| compound | space group | system | theory | ΔE vs. the undeformed cell [meV/atom] | mean in-plane normal stress in the tension-positive convention [GPa] |
|---|---|---|---|---|---|
| ordered YSc2.5Ga0.5N4 | #123 | under biaxial strain of +2% in the (001) plane, other dimensions fixed | SevenNet-l3i5 (machine-learned potential) | 12.06 | 7.426 |